Simulation summary

Calculations on the etch step (*O)Si(OH)3 + H2O(g) → *OH + Si(OH)4(g) (H2O breaking the last Si-O back bond, with a neighbouring group of the surface as the proton's relay; once the site has reacted with 1 H2O) on amorphous SiO<sub>2</sub> with an OH coverage of 4.1 nm⁻² (initial first coordination shell of one Si: four O neighbors at 1.61, 1.62, 1.63, 1.64 Å, in-plane cell area 1.45 nm²) with rev-vdW-DF2//r2SCAN+rVV10 (remark: not checked against measurements; one patch of a glass that a learned potential made; one site of one small amorphous model; the surface is metastable, as it has a lower form) yield an adsorption energy of the unreacted molecule (negative = exothermic) of -0.58 eV, a reaction energy from the separated reactants to the separated products of 0.70 eV, an energy of the separated products relative to the separated reactants, at the most favourable site found of 0.61 eV, an energy of the adsorbed product state with respect to the separated reactants of -0.53 eV and a ΔE<sub>des</sub> of the gaseous product of 1.23 eV.

Calculations on the reaction GeH4(g) → GeH3* + H* (dissociative adsorption) at neighbouring atoms of two dimers in one row (bare Si and bare Si) on 2×1-reconstructed clean Si(001) (2.36 nm² surface cell) with HSE06-D3(BJ)//r2SCAN+rVV10 (remark: not checked against measurements) yield a precursor-state adsorption energy before reaction (negative = bound) of -0.54 eV and a best-site reaction energy, separated reactants to product (best of the sites found) of -2.29 eV.